Calculated properties

According to transition-state theory on rev-vdW-DF2//r2SCAN+rVV10 (no better than guessing on published processes), the initial uptake of methoxo(methyl)bis(methylcyclopentadienyl)hafnium after the inhibitor butylphosphonic acid (100 Pa; a layer with a one-molecule gap in each cell wherever it stays) on bare Cu(111) versus amorphous SiO2 with 4.1 OH per nm² (precursor at 10 Pa) (remark: this method missed its lab check on sticking probabilities; first steps on ideal surfaces, not a film's selectivity; one patch of a glass that a learned potential made; the reference surface relaxed to a lower form; the slab has a lower form; this approach missed its lab check on selectivity; uptake on Cu(111) may be too low; uptake on SiO2 is rough) has a log10(R_Cu(111)/R_SiO$_{2}$) for uptake at 150 °C of -23.4, a log10(R_Cu(111)/R_SiO$_{2}$) for uptake at 250 °C of -18.9 and a log10(R_Cu(111)/R_SiO$_{2}$) for uptake at 350 °C of -15.8.